Calculated properties

MoAuGeP3 (space group #160) / r²SCAN+rVV10 / formation energy -0.23 eV per atom
In2RuO5 (space group #62) / DFT (r2SCAN) / formation energy -1.50 eV per atom
Ti2PdIn (space group I4/mmm) / DFT-PBEsol / formation energy -0.37 eV per atom
Sc3VO6 (space group #148) / hybrid DFT (HSE06) / formation energy -3.50 eV per atom
In3MoO6 (space group R3) / HSEsol / formation energy -1.65 eV per atom
Cs2KScF6 (space group #225) / DFT (r2SCAN) / formation energy -3.60 eV per atom
GaZrO4 (space group #12) / r²SCAN+rVV10 / formation energy -2.71 eV per atom
Nb2Se5 (space group #11) / r²SCAN+rVV10 / formation energy -0.88 eV per atom
AlSi3C3N (space group P3m1) / DFT (r2SCAN) / formation energy -0.60 eV per atom
PbAuInO5 (space group #33) / r²SCAN+rVV10 / formation energy -1.01 eV per atom
Sb2O3 (space group #56) / r²SCAN+U+rVV10 / formation energy -1.48 eV per atom; vs experimental value: formation enthalpy -1417 kJ/mol for Sb4O6, or -1.469 eV/atom (orthorhombic, single crystal, 298 K)
InGe5N7 (space group #216) / DFT (r2SCAN) / formation energy 0.11 eV per atom
Li3O (space group P-3m1) / DFT (r2SCAN) / formation energy -1.38 eV per atom
Hg3BeS4 (space group #31) / DFT (r2SCAN) / formation energy -0.44 eV per atom
MgSbTe (space group #164) / r²SCAN+rVV10 / formation energy -0.55 eV per atom
Y2Mn3P4 (space group #194) / r²SCAN+rVV10 / formation energy -1.08 eV per atom